Calculated properties

When a Zn atom (bonded to 4 O; 3.62 Å from the defect) at interstitial H (charge -1; as H on metal; nearest metals In at 1.8 Å, In at 1.9 Å, Ga at 3.1 Å, Ga at 3.2 Å and Zn at 3.4 Å) in a-InGaZnO4 is calculated with LAK on r2SCAN geometries (remark: such values missed their lab check; a learned potential made the glass; usually not the lowest form at this charge; includes a lasting rearrangement of the glass), the quadrupole coupling C_Q of ⁶⁷Zn is 20.7 MHz.